We ran r2SCAN+rVV10 on a free-standing (011) film of 5 cation layers cut from polar orthorhombic (Pmn21) HfO2 (indexed on a 3.4 × 5.1 × 3.8 Å cell, with 2 × (O replaced by 2 F) on each face per 43 Å² cell, faces named by its polarization as cut) (remark: not checked against measurements; the film left that phase as it relaxed, and what it became depends on the search) and found that its average bond length d$_{avg}$ of O coordinated to 3 metal atoms at the surface with negative polarization charge is 2.11 angstrom, its avg. O Bader charge (bound to 3 cations, negative polar face) is -1.29 e, its average bond length d$_{avg}$ of O coordinated to 4 metal atoms at the surface with negative polarization charge is 2.19 angstrom and its avg. O Bader charge (bound to 4 cations, negative polar face) is -1.34 e. When the decomposition of CH$_{3}$CCH$_{2}$* into CH$_{3}$CCH* and H* over Ni/Si-terminated NiSi(010) (lattice constants ordered b < a < c) is calculated with optB88-vdW//rev-vdW-DF2 (remark: the same calculation in rev-vdW-DF2 missed its lab check), the reaction barrier measured from the adsorbed reactant is 0.71 eV. When the reaction Ti(N(CH3)2)2Cl2* → Ti(N(CH3)2)Cl2* + N(CH3)2* on Al-terminated γ-TiAl(110) precovered with 5.8 C2H5 per nm² (1.37 nm² cell) is calculated with RPBE//rev-vdW-DF2 (remark: the surface itself rearranges; may include the slab's own magnetism; the layer rearranges into a higher form than its reference, and a lower one may exist; may include a further rebuilding of the surface; only an estimate, as no saddle converged; the reactant is unbound in this method, so this means little), the reaction barrier measured from the adsorbed reactant is 4.55 eV. We ran r2SCAN meta-GGA on an O atom (of a hydroxyl; neighbours Ga at 1.97 Å (which has 4 O), Ga at 1.98 Å (5 O), In at 2.42 Å (6 O); H at 0.998 Å; 1.0 Å from the defect) at interstitial H (charge -1; as a hydroxyl; nearest metals Ga at 2.3 Å, Ga at 2.5 Å, Ga at 2.5 Å, Ga at 2.6 Å and In at 3.0 Å) in amorphous In-Ga oxide (In:Ga = 1:2) (remark: not checked against measurements; a learned potential made the glass; metals trap two of the electrons, and in HSE06 such forms are almost never as stable as charge +1; includes a lasting rearrangement of the glass; without the cell's charged background, about 0.2 eV higher per unit of positive charge; with the core hole its sign may differ) and found that its O 1s XPS binding energy shift (initial-state approximation) referenced to the mean of all O sites in the defect-free film is 1.63 eV and its initial-state contribution to the O 1s binding energy shift, referenced to the same atom with no defect present is 1.08 eV.